Computed values

formula  symmetry  case  theory  remark  result
Al3Ga2N3P2  R3m  Mg on the Al site (Mg_Al) (next to 1 N), substituted fraction x = 1/12  r2SCAN  -  near-Fermi-level density of states (DOS, window half-width ≈ 0.4 eV) 0.085 states/eV per atom
La2RhSi3  P6/mmm  Ga substituting for Si, 1 in 12  PBEsol  -  near-Fermi-level density of states (DOS, window half-width ≈ 0.4 eV) 0.493 states/eV per atom
PdCuTe4  P2/m  Se substituting for Te (next to 1 Cu and 2 Pd), 1 in 32  LDA  doubtful: it includes the strain energy of another functional's geometry  substitution energy E_sub 0.24 eV
In2STe2(100) surface  Imm2  thickness t = 4.4 Å  r2SCAN+D4  -  computed VBM–CBM gap 1.91 eV
Ti8Nb  I4/mmm  (110) surface, 12.3 Å film  PET-OMAD-S (machine-learned potential)  -  surface energy γ 1.56 J m⁻²
IrPt4 intermetallic  I4/m  -  PBEsol  -  cell volume per atom 14.8 Å^3/atom
HfZr2NbTe8 (hafnium zirconium niobium telluride)  P-1  neutral antisite Te on the Zr sublattice (Te_Zr), relative to the pure elements, supercell of 24 atoms  HSE06+D3(BJ)  doubtful: it includes the strain energy of another functional's geometry  ΔEf 3.96 eV
Ni5Sb2 (nickel antimonide)  P-1  Bi on the Sb site (Bi_Sb) (10-fold site), substituted fraction x = 1/8  HSE06  -  near-Fermi-level density of states (DOS, window half-width ≈ 0.4 eV) 0.450 states/eV per atom